DFT results

We ran r2SCAN on Pd$_{3}$Pb$_{2}$S$_{2}$ (R$\bar{3}$m, no. 166) and found that its formation energy is -0.48 eV per atom. We ran r2SCAN on Ca$_{4}$AcIr (I4/m, no. 87) and found that its formation energy is -0.28 eV per atom. We ran r²SCAN+rVV10 on SnGeTe2 (P63mc) and found that its formation energy is -0.13 eV per atom. When BeAl$_{10}$O$_{16}$ (R3m, no. 160) is calculated with r2SCAN, the formation energy is -3.25 eV per atom. When CuSbTeSe (Pnma, no. 62) is calculated with r²SCAN+rVV10, the formation energy is -0.16 eV per atom. We ran r2SCAN on Ir$_{3}$Ge$_{2}$ (P$\bar{3}$m1, no. 164) and found that its formation energy is -0.17 eV per atom. When InGeF$_{6}$ (R$\bar{3}$, no. 148) is calculated with r²SCAN+rVV10, the formation energy is -2.54 eV per atom. We ran PBEsol on V$_{3}$Cr$_{3}$GeSi (Ia$\bar{3}$, no. 206) and found that its formation energy is -0.43 eV per atom. We ran r2SCAN on Sn$_{2}$GeRuS$_{4}$ (Cmc2$_{1}$, no. 36) and found that its formation energy is -0.47 eV per atom. We ran r2SCAN on In$_{6}$WO$_{12}$ (R$\bar{3}$, no. 148) and found that its formation energy is -1.94 eV per atom. We ran r2SCAN on Sc6Fe16Ga7As (Fm-3m) and found that its formation energy is -0.27 eV per atom. We ran r2SCAN on Ga$_{4}$V$_{2}$O$_{11}$ (P2$_{1}$3, no. 198) and found that its formation energy is -2.12 eV per atom. When BeSi$_{2}$CN$_{2}$ (I$\bar{4}$m2, no. 119) is calculated with HSE06, the formation energy is -0.92 eV per atom. When Y2NiBeSi2 (Pmm2) is calculated with r2SCAN, the formation energy is -0.76 eV per atom. We ran HSEsol on CsCN$_{3}$ (P$\bar{1}$, no. 2) and found that its formation energy is -0.22 eV per atom. When Na$_{2}$CuO$_{2}$ (Immm, no. 71) is calculated with r²SCAN+U, the formation energy is -1.27 eV per atom. When MgRu$_{2}$Ir$_{3}$ (P4/mmm, no. 123) is calculated with r2SCAN, the formation energy is -0.13 eV per atom. When MnFeCo2 (Fm-3m) is calculated with r2SCAN, the formation energy is -0.20 eV per atom. When Na$_{2}$Mg$_{2}$Zn$_{15}$ (R$\bar{3}$m, no. 166) is calculated with r2SCAN, the formation energy is -0.06 eV per atom. We ran r2SCAN on Zr$_{3}$S$_{4}$ (R3m, no. 160) (no spin) and found that its formation energy is -1.72 eV per atom. When Ga$_{3}$BN$_{2}$ (P2$_{1}$/c, no. 14) is calculated with HSE06, the formation energy is -0.09 eV per atom. When SrMnO2 (R-3m) is calculated with r²SCAN+U, the formation energy is -2.41 eV per atom. We ran r2SCAN on Ti$_{5}$N$_{4}$ (I4/m, no. 87) and found that its formation energy is -1.81 eV per atom. When Ti3Ni20P6 (Fm-3m) is calculated with r2SCAN, the formation energy is -0.52 eV per atom. When CuNiO$_{2}$ (C2/m, no. 12) is calculated with r²SCAN+U, the formation energy is -1.01 eV per atom. When Nb$_{5}$C$_{4}$O (R$\bar{3}$m, no. 166) is calculated with r2SCAN, the formation energy is -0.88 eV per atom. We ran r2SCAN on zirconium pyrovanadate (ZrV$_{2}$O$_{7}$) (C2/c, no. 15) and found that its formation energy is -2.87 eV per atom. We ran r2SCAN on CaMnSb$_{3}$ (Pbcm, no. 57) and found that its formation energy is -0.50 eV per atom. We ran r²SCAN+rVV10 on InGaS2 (Pnma) and found that its formation energy is -0.70 eV per atom. When K2Hf3O6(O2) (P21/m) is calculated with r²SCAN0, the formation energy is -3.02 eV per atom. When ZnAlAsSe (R3m, no. 160) is calculated with r2SCAN, the formation energy is -0.74 eV per atom. When zirconium trihydride (ZrH$_{3}$) (Pm$\bar{3}$n, no. 223) is calculated with r2SCAN, the formation energy is -0.40 eV per atom.